DFT results

The reaction O-WCl4* + H2O2 → O-WCl3(OOH)* + HCl (co-reactant's ligand exchange; following O-H* + WCl5 → O-WCl4* + HCl; the grafted W is bonded to one O and one OH of the surface) on α-cristobalite SiO2(101) surface with a single-silanol density of 4.9 nm⁻² (1.63 nm² slab cell) was studied in HSE06-D3(BJ)//r2SCAN+rVV10 with a ωB97M-V cluster correction (remark: not checked against measurements), where its adsorption energy before reaction, E(adsorbed) − E(separated) equals -1.17 eV, its reaction energy after desorption of the gaseous product, relative to the separated reactants equals 0.03 eV, its energy of reaction from isolated reactants to adsorbed products, before any product desorbs equals -0.19 eV and its desorption energy E_des (gaseous product) equals 0.22 eV.
The reaction InCl3(g) → InCl2* + Cl* (dissociative adsorption) at two bonded surface atoms (bare Ge and bare Ge) on Ge(110) surface with all other surface sites capped by H (1.36 nm² slab cell) was studied in r2SCAN+rVV10 (remark: not checked against measurements), where its adsorption energy before reaction, E(adsorbed) − E(separated) equals -1.22 eV and its energy of reaction, from isolated reactants to product equals -2.33 eV.